Calculated properties

Ir8Rh, (100) film, about 8 Å thick ({110} on the underlying cubic axes), with Au for the outermost Ir / vdW-DF-cx / density of states within about 0.2 eV of the Fermi level 1.280 states/eV per atom
Ru3Ga2Al [Cmmm], (100) surface, 4.2 Å film / AM05 / density of states within about 0.2 eV of the Fermi level 1.453 states/eV per atom
V3Te2 [No. 139], 2D form, 2 layers / rVV10 / density of states within about 0.2 eV of the Fermi level 0.777 states/eV per atom
(100) Ni2Pt4CoFe surface [No. 139], 7.6 Å film / r²SCAN / density of states within about 0.2 eV of the Fermi level 0.881 states/eV per atom / spin polarisation near the Fermi level -49.19 % / largest spin moment on one atom 3.459 μB
VPd2Cu [P4/mmm], (110) surface, 3.8 Å film / PBEsol+SOC / density of states within about 0.2 eV of the Fermi level 0.931 states/eV per atom / largest spin moment on one atom 1.705 μB / largest orbital moment on one atom, in size 0.010 μB
Ag5Cu2 [R-3m] / BEEF-vdW / density of states within about 0.2 eV of the Fermi level 0.273 states/eV per atom
(110) CuPtCo surface [No. 99], 5.7 Å film / r²SCAN / density of states within about 0.2 eV of the Fermi level 0.757 states/eV per atom / spin polarisation near the Fermi level -46.52 % / largest spin moment on one atom 2.182 μB
(10-10) Zn3CuAu2Sc3 surface [No. 189], 12.2 Å film / r2SCAN+SOC / density of states within about 0.2 eV of the Fermi level 0.701 states/eV per atom
Sc5Pd4Au [P4/mmm] / LDA / density of states within about 0.2 eV of the Fermi level 0.735 states/eV per atom
(100) SnAg surface [No. 87], 5.3 Å film / LDA (remark: doubtful) / density of states within about 0.2 eV of the Fermi level 0.519 states/eV per atom
Al3CuRu [No. 107] / HSE06 / density of states within about 0.2 eV of the Fermi level 0.171 states/eV per atom
(110) GaFeRuHf surface [No. 216], 4.3 Å film / SOGGA / density of states within about 0.2 eV of the Fermi level 1.196 states/eV per atom / spin polarisation near the Fermi level -57.93 % / largest spin moment on one atom 2.122 μB